Task: estimate the r2SCAN molecular dynamics result for the recoil ejection of MgF4 from the surface of F-modified MgO(100) (O → 2 F, 8.5 per nm²), initially bare (kick along the outward normal to the group MgF4 as a whole with ligands that it shared with its neighbours, which has 1 Mg-O and 6 F-Mg bonds to the surface and whose Mg is outermost, 1.41 nm² cell at 0 K, one trajectory after a recoil of 11.25 eV, the departing fragment being the kicked atoms with any ligands that hung on them, less any that have broken away).
Answer: kinetic energy associated with the fragment's normal velocity at 191.76 fs 0.38 eV

Q: What does r2SCAN molecular dynamics give for the recoil ejection of SiF from the surface of reconstructed a-Si₃N₄ surface with NH₂ and NH groups, further modified with 0.9 HF per nm² (outward-normal kick to SiF (3× Si-N surface bonds, Si at −2.60 Å relative to the highest atom), 1.16 nm² cell area, 0 K, one trajectory, 17.08 eV recoil, fragment comprising the kicked atoms and ligands that remained bound to them, less any that dissociated) (remark: a learned potential made the glass)?
A: The kinetic energy associated with the fragment's normal velocity at 6.48 fs is 14.60 eV, the kinetic energy associated with the fragment's normal velocity at 13.16 fs is 10.63 eV, the kinetic energy associated with the fragment's normal velocity at 21.65 fs is 6.59 eV, the kinetic energy associated with the fragment's normal velocity at 33.05 fs is 3.14 eV, the kinetic energy associated with the fragment's normal velocity at 49.48 fs is 2.26 eV and the kinetic energy associated with the fragment's normal velocity at 67.75 fs is 1.31 eV.

Task: estimate the r2SCAN molecular dynamics result for the recoil ejection of HfBr from the surface of amorphous HfO₂ with 6.7 OH per 100 Å², then with 0.8 OH per 100 Å² replaced by Br (outward-normal kick to HfBr (6× Hf-O surface bonds, Hf at −2.37 Å relative to the highest atom), 1.19 nm² cell area, 0 K, one trajectory, 15.79 eV recoil, fragment comprising the kicked atoms and ligands that remained bound to them, less any that dissociated) (remark: may be off, as the trajectory didn't conserve energy well; a learned potential made the glass).
Answer: kinetic energy associated with the fragment's normal velocity at 16.3 fs 13.67 eV, kinetic energy associated with the fragment's normal velocity at 32.8 fs 10.82 eV, kinetic energy associated with the fragment's normal velocity at 50.8 fs 8.72 eV, kinetic energy associated with the fragment's normal velocity at 70.3 fs 8.65 eV, kinetic energy associated with the fragment's normal velocity at 91.3 fs 6.13 eV and kinetic energy associated with the fragment's normal velocity at 118.3 fs 3.57 eV

Task: estimate the r2SCAN molecular dynamics result for the recoil ejection of AlF from the surface of α-Al₂O₃(0001), initially bare, with O replaced by 2 F at 5.1 per nm² (outward normal recoil of the entire AlF group, E = 7.644 eV (2 Al-O + 2 Al-F bonds to the substrate, Al depth 1.15 Å from the topmost atom), 1.37 nm² lateral cell, 0 K, 1 trajectory, ejected fragment = kicked atoms + ligands carried along − any that split off) (remark: may be off, as the trajectory didn't conserve energy well).
Answer: kinetic energy associated with the fragment's normal velocity at 231.74 fs 0.07 eV